{"compound": "previously adsorbate-free (110) face of rutile-structure TiO2 in which 2 bromine atoms take the place of each of 3.5 oxygen atoms per nm²", "system": "reaction O(surface) + 2 HBr(g) → 2 Br(surface) + H2O(g), 1.15 nm² surface cell", "method": "(RPA+rSE)@PBEsol//r²SCAN+rVV10", "remark": "not checked against measurements; rSE may overbind here; sensitive to the slab's thickness", "mean energy of reaction for building up this coverage from zero [eV]": -1.26}
{"compound": "monoclinic (P21/c) ZrO2 with La on 12.5% of the cation sites, Ti on 6.25% of the cation sites and compensating vacancies on 3.12% of the O sites", "system": "stress-free, one quasi-random Zr26La4Ti2O62 cell", "method": "PBEsol", "remark": "not checked against measurements", "shortest axis of the pseudocubic unit cell [Å]": 5.174, "intermediate pseudocubic lattice constant [Å]": 5.221, "longest edge of the pseudocubic cell [Å]": 5.346}
{"compound": "GaMe3 adsorbed on Si(100)-(2×1), with one H on each dimer atom", "system": "adsorbed without dissociation, 0.85/nm²", "method": "RPBE-D3//r²SCAN+rVV10", "remark": "not checked against measurements; at best metastable, as a reacted form is lower in r2SCAN+rVV10", "adsorption energy (negative if bound) [eV]": -0.39}
{"compound": "bare amorphous InGaZnO4", "system": "N atom (in C8H24N4Ta; bonded to 2 C and Ta; N-C 1.45 Å, N-Ta 2.05 Å) of the adsorbed product of the step Ta(NMe2)5 → Ta(NMe2)4* + NMe2*, coverage 0.86 per nm²", "method": "HSE06 ΔSCF on r²SCAN+rVV10 geometries", "remark": "its lab check passed, but had no case like this; one small patch, and a learned potential made the glass; the product may have lower forms", "EB(N 1s) (adsorbate-free surface E_vac = 0, calibrated to one experimental line) [eV]": 403.68}
{"compound": "SiHBr2 adsorbed on Si-terminated C54-TiSi2(111)", "method": "rev-vdW-DF2", "adsorbate net charge from Bader charge analysis [e]": -0.45, "work function shift on adsorption at 1 adsorbate per 1.36 nm² [eV]": 0.44, "harmonic ν_max of the adsorbate [1/cm]": 2086}
{"compound": "amorphous oxide with a metal composition of In:Ga:Zn = 1:4:1", "system": "O atom (bonded to 3 Ga; to 3 Ga and 1 Zn without the defect; 2.71 Å from the defect) at an O vacancy (charge +2; the missing O was bonded to 1 In and 2 Ga; nearest metals Ga at 2.6 Å, In at 2.7 Å, Ga at 3.1 Å, Ga at 3.3 Å and Zn at 3.4 Å)", "method": "LAK on r²SCAN geometries", "remark": "such values missed their lab check; a learned potential made the glass; includes a lasting rearrangement of the glass", "C_Q (e²qQ/h) of ¹⁷O [MHz]": 5.58}
{"compound": "a single W adatom on Cu(100) under 1.5% of biaxial tension", "method": "r²SCAN+rVV10", "remark": "not checked against measurements; functionals disagree on its spin", "lowest-barrier direction's hop activation energy [eV]": 0.702, "adatom–surface atom exchange barrier, Eex [eV]": 0.505}
{"compound": "the asymmetric 43.2° grain boundary (5 -8 4)/(-10 -2 1) (Σ35) in fcc Ir", "method": "r2SCAN", "excess volume per unit area [Å]": 0.39, "nearest-neighbor Ir-Ir distance (shortest) [Å]": 2.42}
{"compound": "Ru(0001), with a full layer of H in fcc hollows", "system": "C atom (in C5H9N2, which has no bond to the surface; bonded to 3 H and N; one of 2 alike) of reacted 1,3-dimethylimidazol-2-ylidene (turned into C5H9N2 (with H from the slab, with no bond to the surface)), coverage 0.99 per nm²", "method": "r²SCAN ΔSCF on r²SCAN+rVV10 geometries", "remark": "not checked against measurements; other products may be lower", "initial-state part of the C 1s shift (relative to C bonded to 3 H and N in gaseous IMe, after adding the adsorbate-free surface's work function) [eV]": 2.69}
{"compound": "oxidative addition reaction Ru(dmbd)(CO)2 + HCl → RuH(dmbd)Cl(CO)2 in the gas phase", "system": "dmbd: 2,3-dimethylbutadiene", "method": "PBE0-D3(BJ)//ωB97X-D3(BJ)", "remark": "the same calculation in ωB97M-V missed its lab check on activation energies; part of the path wasn't followed, so the barrier may be higher; one step's saddle wasn't found in DFT", "relative enthalpy ΔH of the singlet TS in step 2 of 2 at 298 K (separated reactants as zero) [kJ mol⁻¹]": -31.5}
{"compound": "F-for-O substitution in amorphous In-Zn oxide with 1 In to every 2 Zn", "system": "on a fourfold-coordinated O site with Zn (1.95, 1.98 Å) and In (2.17, 2.28 Å) neighbors in the defect-free host", "method": "HISS", "remark": "a learned potential made the glass; not checked against measurements; one site in one model", "trap depth Ec − Et (-/+) [eV]": -1.12}
{"compound": "hexagonal tungsten carbide", "space_group": "P-6m2", "system": "(11-20) surface orientation, [0001] transport direction, no grain boundaries, purely diffuse surface scattering", "method": "r²SCAN + a Boltzmann size-effect model", "remark": "not checked against measurements; its bulk resistivity comes from a calculation that missed its lab check", "ρ_film (5 nm, 295 K) [μΩ·cm]": 32.5, "ρ_film (10 nm, 295 K) [μΩ·cm]": 23.6, "ρ_film (20 nm, 295 K) [μΩ·cm]": 18.4}
{"compound": "Si3N4 glass", "system": "one Kr atom, bottleneck of one cell, ring atoms: 5 Si and 5 N, center to nearest atom of unperturbed glass: 1.85 Å, shortest contact: 2.23 Å for Kr–Si", "method": "r²SCAN+rVV10", "remark": "not checked against measurements; a learned potential made the glass; bonds of the glass change; a lower path may be missing", "permeation barrier (highest point on the lowest-barrier path through the glass, relative to the free gas) [eV]": 10.61, "activation energy for diffusion, from the most stable site to the top of the easiest path through the glass [eV]": 7.03, "zero-point vibrational energy correction to the permeation barrier height [eV]": 0.04}
{"compound": "germanium", "system": "Ag on a lattice site (AgGe), total spin moment of 1 μB in the -2 charge state and 0 μB in the -3 charge state", "method": "HISS + one-dimensional multiphonon theory with HSE06 coupling", "remark": "such values missed their lab check badly, and real capture can be far faster", "direct multiphonon-emission cross section for conduction-band electron capture at 300 K, q = -2 [cm²]": 2.2e-19}
{"compound": "the aqueous cleavage of the Si-C bond of Si(OH)3-CH2OH (a cluster model of a low-k film, as made or after a plasma) by acid hydrolysis with H3O⁺", "system": "3 further explicit waters, etchant at 1 mol/L, dissociative path", "method": "ωB97M-V/C-PCM//B3LYP-D4", "remark": "this method missed its lab check; no saddle was found, so a constrained structure stands in for it; probably too high, as the hydronium must stay beside the bond", "free energy of the second transition state (Si–O bond formation and hydrogen transfer) with respect to the isolated reactants at 25 °C [kJ mol⁻¹]": 125.3}
{"compound": "NbCl5 adsorbate on a hydroxylated monoclinic HfO2(-111) surface with terminal and bridging OH coverages of 2.3 and 2.3 per nm², respectively", "system": "adsorbed without dissociation, 0.76/nm²", "method": "ωB97M-V//r²SCAN+rVV10", "remark": "not checked against measurements; a bond of the surface opens", "adsorption energy (negative if bound) [eV]": -3.12}
{"compound": "first TS along the Si-N cleavage path for attack of HF on the silicon nitride model cluster Si(NH2)2(OH)-NHSiH3 (solvent: water)", "system": "3 further explicit waters, etchant at 1 mol/L, associative path; at this point: Si-O forms", "method": "ωB97M-V/SMD//B3LYP-D4", "Wiberg index of the scissile Si–N bond to the leaving group": 0.77, "IAO atomic charge at the Si centre [e]": 1.78, "q_IAO(leaving N) [e]": -1.20, "WBI of the forming Si–O bond": 0.19}
{"compound": "amorphous oxide of In and Ga in the atomic ratio 1:1", "system": "O atom (of a hydroxyl; neighbours Ga at 1.85 Å (which has 4 O), In at 2.14 Å (3 O); H at 0.992 Å; 0.99 Å from the defect) at interstitial H (charge -1; as a hydroxyl; nearest metals Ga at 2.3 Å, In at 2.5 Å, In at 2.8 Å, In at 3.1 Å and In at 3.4 Å)", "method": "HSE06 on r²SCAN geometries", "remark": "such values missed their lab check; a learned potential made the glass; metals trap two of the electrons, and in HSE06 such forms are almost never as stable as charge +1; includes a lasting rearrangement of the glass", "C_Q (e²qQ/h) of ¹⁷O [MHz]": 7.09, "EFG asymmetry parameter η": 0.54}
{"compound": "polar orthorhombic (Pca21) Hf0.75Zr0.25O2 with Sr on 6.25% of the cation sites and compensating vacancies on 3.12% of the O sites", "system": "fully relaxed, one Hf23Zr7Sr2O62 special quasirandom structure (SQS), single-domain, x_1 along the long axis and x_3 along P, with P referenced to fluorite", "method": "PBEsol", "remark": "not checked against measurements", "d33 [pm/V]": -2.3, "d31 [pm/V]": -1.4, "d32 [pm/V]": -3.5, "d15 [pm/V]": -3.4, "d24 [pm/V]": 6.4, "effective piezoelectric coefficient d33,f of a clamped film along c [pm/V]": -3.94}
{"compound": "Si_Rh at the Σ3 (111)[1-10] STGB in CsCl-type RhAl", "system": "area per solute atom of 0.61 nm²", "method": "r2SCAN", "remark": "not checked against measurements; the solute relaxes over 1 Å off that site", "segregation energy at the most stable site, relative to a substitutional site in bulk RhAl (negative = favorable segregation) [eV]": -2.27}
{"compound": "amorphous oxide of In and Ga in the atomic ratio 2:1", "system": "Ga atom (neighbours O at 1.82, 1.86 and 1.96 Å; nearest metal In at 2.84 Å; 2.68 Å from the defect) with the most spin in its sphere at an O vacancy holding one H (charge 0; as H on metal; the missing O was bonded to 2 In and 1 Ga; nearest metals In at 1.9 Å, In at 2.0 Å, Ga at 2.7 Å, In at 3.4 Å and In at 3.6 Å)", "method": "LAK on r²SCAN geometries", "remark": "not checked against measurements; a learned potential made the glass; it may ionize in a larger cell; the isotropic part lacks core polarization; this form is never the stable one in HSE06", "isotropic hyperfine coupling a_iso of gallium-69 [MHz]": 2349, "principal value of A(⁶⁹Ga) with the smallest magnitude [MHz]": 2267, "intermediate-magnitude principal component of the gallium-69 hyperfine interaction [MHz]": 2267, "⁶⁹Ga hyperfine coupling Azz (largest-magnitude principal value) [MHz]": 2512}
{"compound": "gaseous Ir(iPr-amd)(CO)⁻", "system": "doublet, anion of: carbonyl(N,N'-diisopropylacetamidinato)iridium", "method": "ωB97X-D3(BJ)", "length of the shortest bond between central Ir and ligand N [Å]": 2.171, "longest center-to-ligand Ir–N distance [Å]": 2.233, "Ir–C interatomic distance (central atom to ligand) [Å]": 1.788, "C-Ir-N bond angle (min.) [°]": 116, "largest C–Ir–N bond angle [°]": 175, "N–Ir–N interatomic angle [°]": 60}
{"compound": "gaseous Y(OH)3", "system": "name: trihydroxoyttrium", "method": "ωB97M-V//ωB97X-D3(BJ)", "O 2p AO contribution to the ionized MO (vertical ionization) [%]": 99, "rms radius of the hole orbital for vertical ionization [Å]": 2.2}
{"compound": "pristine tungsten (110) substrate", "system": "surface W atom (bonded to H and 10 W, and to N and C of the adsorbate; 0.2 Å above the adsorbate-free surface's top heavy atom; one of 2 alike) beside reacted Ti(NMe2)4 (split into C8H23N4Ti (on W) and H (on W)), surface coverage 0.88 nm⁻²", "method": "r²SCAN on r²SCAN+rVV10 geometries", "remark": "other products may be lower", "atoms-in-molecules (AIM) charge on W in the ground state [e]": 0.45, "Bader charge on core-ionised W, counting the hole's positive charge [e]": -0.12}